r2SCAN+rVV10 gives the removal of one surface atom as SiH4(g) on H-saturated Si(110) (one H bonded to each top Si atom) after 1.6 H per nm² has been adsorbed (1.25 nm² cell) (remark: not checked against measurements; a rebuilt layer, which a real surface needn't reach; an upper bound) an energy cost of removal at the easiest site found, with any ligands abstracted from the surface of 2.53 eV.